DFT results

r2SCAN shifted to the HSE06 gap predicts that Fr₅AmO₆ (francium americium oxide) (No. 12) has a refractive index n_b at 589 nm of 1.75, a refractive index for 589 nm light polarised at an angle of 3° to the a-axis of 1.88 and a n(589 nm) nearly ⊥ ab of 2.05.
r2SCAN shifted to the HSE06 gap + spin-orbit coupling gives Ca₂AgBiSe₄ (calcium silver bismuth selenide) (No. 10) a n(589 nm) nearly ⊥ ab of 3.17, a refractive index n_b at 589 nm of 3.44 and a refractive index for 589 nm light polarised at an angle of 7° to the a-axis of 3.51.
r2SCAN+rVV10 shifted to the HSE06 gap predicts that U₂H₂I₃Br (No. 156) has a refractive index for 589 nm light polarised normal to the c axis of 2.76 and a n_c(589 nm) of 2.34.
r2SCAN+rVV10 shifted to the HSE06 gap gives RbAg₂AsS₄ (No. 121) a refractive index for 589 nm light polarised normal to the c axis of 2.65 and a n_c(589 nm) of 2.44.
r2SCAN+rVV10 shifted to the HSE06 gap predicts that C₄H₁₂AgNSe₅ (No. 9) has a refractive index at 589 nm nearly parallel to a* of 2.23, a refractive index n_b at 589 nm of 2.25 and a refractive index at 6° from [001] at a wavelength of 589 nm of 2.91.
r2SCAN+U shifted to the HSE06 gap predicts that MgMnO₂ (magnesium manganese oxide) (No. 59) has a real part of the refractive index for E ∥ a at 589 nm of 1.91, a refractive index n_b at 589 nm of 1.95 and a n_c(589 nm) of 1.92.
r2SCAN shifted to the HSE06 gap predicts that Ce2Cu2O2TeSe (P4mm) has a refractive index for 589 nm light polarised normal to the c axis of 2.76 and a n_c(589 nm) of 2.73.
r2SCAN+rVV10 shifted to the HSE06 gap gives GdHBr₂ (No. 194) a refractive index for 589 nm light polarised normal to the c axis of 2.11 and a n_c(589 nm) of 2.04.
r2SCAN shifted to the HSE06 gap gives CaPbGa₄O₈ (calcium lead gallium oxide) (No. 44) a real part of the refractive index for E ∥ a at 589 nm of 1.94, a refractive index n_b at 589 nm of 1.97 and a n_c(589 nm) of 1.94.
r2SCAN shifted to the HSE06 gap gives Li₃PuO₄ (lithium plutonium oxide) (No. 139) a refractive index for 589 nm light polarised normal to the c axis of 2.05 and a n_c(589 nm) of 2.17.
r2SCAN+U shifted to the HSE06 gap gives CsFeTi2O6 (C2/c) a refractive index at 28° from [001] at a wavelength of 589 nm of 1.91, a refractive index n_b at 589 nm of 2.02 and a refractive index for 589 nm light polarised at an angle of 47° to the a-axis of 2.02.
r2SCAN+U+rVV10 shifted to the HSE06 gap predicts that TlTi₂Cl₆ (thallium titanium chloride) (No. 12) has a refractive index n_b at 589 nm of 1.33, a refractive index at 589 nm nearly parallel to a* of 1.91 and a refractive index at 7° from [001] at a wavelength of 589 nm of 1.98.